crystal & functional & remark & ΔE_diss(0 K) [eV] \\
\hline
gas-phase dissociation ZrCl3(OiPr) → ZrCl3 + OiPr & r2SCAN-D4//ωB97X-D3(BJ) & not checked against measurements & 4.95 \\